Task: estimate the DFT-r2SCAN result for LaPdGa (#109).
Answer: net magnetic moment μ 0.00 μ_B/atom

Task: estimate the DFT-r2SCAN result for AgAl₃Te₅ (#1).
Answer: net magnetic moment μ 0.00 μ_B/atom

Q: What does DFT-r2SCAN give for Be₂B₂O₅ (#44)?
A: The net magnetic moment μ is 0.00 μ_B/atom.

Q: What does DFT-r2SCAN give for RbCoF₄ (#127)?
A: The net magnetic moment μ is 0.00 μ_B/atom.